DFT results

[r²SCAN] orthorhombic PdPt2As (space group Cmcm): mean atomic volume = 16.1 Å^3/atom
[r²SCAN] tetragonal TlSrLaCuO5 (space group P4mm): mean atomic volume = 14.0 Å^3/atom
[r²SCAN] monoclinic SrGa2GeO6 (space group C2/c): mean atomic volume = 14.2 Å^3/atom
[r²SCAN] Sc2RhGa8 (space group P4/mmm): mean atomic volume = 16.8 Å^3/atom
[r2SCAN+U] monoclinic AgMnV2O7 (space group C2): mean atomic volume = 13.0 Å^3/atom
[r2SCAN+rVV10] K2PdBrCl3 (space group Amm2): mean atomic volume = 29.0 Å^3/atom
[r²SCAN] tetragonal Rb5CdF8 (space group I-4): mean atomic volume = 18.2 Å^3/atom
[r²SCAN] hexagonal Sc7Ni3 (space group P63mc): mean atomic volume = 19.9 Å^3/atom
[r²SCAN] tetragonal La3YCu2O8 (space group P4mm): mean atomic volume = 13.8 Å^3/atom
[r²SCAN] La2YSnO (space group P4/mmm): mean atomic volume = 24.7 Å^3/atom
[r2SCAN+U] trigonal BaMnV2O8 (space group P-3): mean atomic volume = 14.0 Å^3/atom
[r²SCAN] ZrCrCo (space group Amm2): mean atomic volume = 15.2 Å^3/atom